DFT results

Formula, Symmetry, Case, Method, Mean electron mass [m_e]
AlGaSc₂N₄, P3m1, -, DFT (LDA), 0.30
Sr2GaNbO6, P4/mmm, -, DFT-PBE, 0.40
AlGa₂Sc₃N₆, Cm, 16 GPa, r2SCAN+D3(BJ), 0.69
Pb₂Cs₂Cl₃Br₃, Pmm2, -, revPBE, 0.34